First-principles data

When a neutral In vacancy (site 5 of 6) in In6NPAs4 in Pm (24-atom cell) is calculated with DFT-r2SCAN, the mean outward shift of the defect site's first shell of neighbours is -0.720 Å and the largest shift of a host atom is 2.414 Å.

When a slab model of the (010) surface of La6Ag5Al (about 8 Å thick ({110} on the underlying cubic axes), with Au for the outermost Ag) is calculated with DFT-r2SCAN, the density of states within about 0.2 eV of the Fermi level is 0.868 states/eV per atom.